With PBE+D3(BJ), we obtain for the (11-20) surface of CuPt-type InAlP2 (film thickness 4.0 Å) an electron affinity of 3.7 eV.
With DFT (LDA), we obtain for the (11-20) surface of 2H-copper indium oxide (film thickness 8.4 Å) an electron affinity of 4.9 eV.